DFT results

In2LaPd2 (P21/m) by DFT (r2SCAN) -> formation energy per atom -0.77 eV/atom
ordered Mg0.875Hg0.0625Zn0.0625O (P4/mmm) by hybrid DFT (HSE06) -> theoretical fundamental gap including spin–orbit effects 2.97 eV, ρ_calc 4.60 g cm⁻³, E_compound − E_competing phases 72 meV per atom
O5SrV2 (Pmmn), double counting: following, kelvin: 600 by r2SCAN+DMFT at 600 K, paramagnetic -> largest long-lived local moment of the paramagnet along a single axis from dynamical mean-field theory 0.98 μB
Cu2MgP2S6 (R3) by derived from HSE06, and from the study of doping limits (r2SCAN+rVV10, against HSE06's band edges) -> separation of the n-type and p-type Fermi-level pinning energies 1.34 eV
CaO8Zn7 (P3m1) by r2SCAN+rVV10 -> magnetic moment per atom 0.00 μB per atom
monoclinic O3V2, (11-1) slab by r2SCAN+U+rVV10 -> specific surface energy 1.66 J m⁻²
elpasolite Cs2F6NaSm by DFT (r2SCAN) -> depth of the hole polaron level 4.75 eV, EST (hole) 1.83 eV, activation energy for hole hopping 0.20 eV
Mg2MnO6W (P21/c) by DFT (r2SCAN) -> magnetic moment per atom 0.00 μB per atom